Simulation summary

formula & system & theory & remark & result \\
\hline
underdense amorphous InGaZnO$_{4}$ of density 5.53 g/cm³ & O vacancy holding one H (charge 0; as H on metal; the missing O was bonded to 4 In; nearest metals In at 2.1 Å, In at 2.2 Å, In at 2.6 Å, In at 2.7 Å and Ga at 3.6 Å) & r2SCAN & not checked against measurements; a learned potential made the glass; this form is never the stable one in HSE06 & RMS field spread σ$_{B}$ of the whole In, Ga and H EPR hyperfine pattern about its center of gravity 287.7 mT; standard deviation of the full EPR spectrum due to In, Ga and H hyperfine splittings excluding the largest-contributing nucleus 65.8 mT; spin delocalization (participation ratio, fraction of the ~170-atom cell) 0.044 \\
amorphous oxide with a metal composition of In:Ga:Zn = 1:2:1 & O vacancy (charge +1; the missing O was bonded to 2 In, 1 Ga and 1 Zn; nearest metals Zn at 2.1 Å, In at 2.2 Å, In at 2.3 Å, Ga at 2.5 Å and In at 3.3 Å) & r2SCAN & not checked against measurements; a learned potential made the glass; this form is never the stable one in HSE06 & RMS field spread σ$_{B}$ of the whole In, Ga and H EPR hyperfine pattern about its center of gravity 153.5 mT; standard deviation of the full EPR spectrum due to In, Ga and H hyperfine splittings excluding the largest-contributing nucleus 36.7 mT; spin delocalization (participation ratio, fraction of the ~170-atom cell) 0.076 \\
amorphous gallium zinc oxide with an atomic Ga:Zn ratio of 1:2 & O vacancy (charge +1; the missing O was bonded to 1 Ga and 3 Zn; nearest metals Ga at 1.6 Å, Zn at 2.0 Å, Zn at 2.2 Å, Zn at 2.3 Å and Zn at 3.2 Å) & r2SCAN & not checked against measurements; a learned potential made the glass; this form is never the stable one in HSE06 & RMS field spread σ$_{B}$ of the whole In, Ga and H EPR hyperfine pattern about its center of gravity 66.3 mT; standard deviation of the full EPR spectrum due to In, Ga and H hyperfine splittings excluding the largest-contributing nucleus 4.4 mT; spin delocalization (participation ratio, fraction of the ~160-atom cell) 0.046 \\
amorphous oxide with a metal composition of In:Ga:Zn = 1:3:2 & O vacancy (charge +1; the missing O was bonded to 2 In, 1 Ga and 1 Zn; nearest metals In at 2.1 Å, Zn at 2.2 Å, In at 2.4 Å, Ga at 3.0 Å and Zn at 3.1 Å) & LAK on r2SCAN geometries & not checked against measurements; a learned potential made the glass; this form is never the stable one in HSE06 & RMS field spread σ$_{B}$ of the whole In, Ga and H EPR hyperfine pattern about its center of gravity 239.6 mT; standard deviation of the full EPR spectrum due to In, Ga and H hyperfine splittings excluding the largest-contributing nucleus 18.2 mT; spin delocalization (participation ratio, fraction of the ~170-atom cell) 0.063 \\
amorphous oxide with a metal composition of In:Ga:Zn = 1:1:2 & O vacancy (charge +1; the missing O was bonded to 1 Ga and 2 Zn; nearest metals Ga at 1.9 Å, Zn at 2.1 Å, Zn at 2.5 Å, Zn at 3.2 Å and Ga at 3.3 Å) & HSE06 on r2SCAN geometries & not checked against measurements; a learned potential made the glass; this form is never the stable one in HSE06 & RMS field spread σ$_{B}$ of the whole In, Ga and H EPR hyperfine pattern about its center of gravity 77.5 mT; standard deviation of the full EPR spectrum due to In, Ga and H hyperfine splittings excluding the largest-contributing nucleus 8.1 mT; spin delocalization (participation ratio, fraction of the ~160-atom cell) 0.031 \\